{"formula": "the transition state in the aqueous cleavage of the Ge-Te bond of GeH2(OH)-TeGeH3 (a cluster model of GeTe) by water", "case": "3 further explicit waters, in pure water, direct path with no adduct; at this point: Ge-O forms, Ge-Te breaks and H transfer", "xc": "ωB97M-V/SMD//B3LYP-D4", "bond order (Wiberg) of the Ge–Te linkage to the departing fragment": 0.41, "IAO net charge q(Ge) of the central atom [e]": 1.01, "q_IAO(leaving Te) [e]": -0.63, "WBI of the forming Ge–O bond": 0.52}
{"formula": "TS1 for Ge–Te cleavage by HF in the GeTe cluster model GeH2(OH)-TeGeH3 in aqueous solution", "case": "3 further explicit waters, etchant at 1 mol/L, associative path; at this point: Ge-F forms and 2 H transfers", "xc": "ωB97M-V/SMD//B3LYP-D4", "bond order (Wiberg) of the Ge–Te linkage to the departing fragment": 0.77, "IAO net charge q(Ge) of the central atom [e]": 0.88, "q_IAO(leaving Te) [e]": -0.38, "WBI of the forming Ge–F bond": 0.26}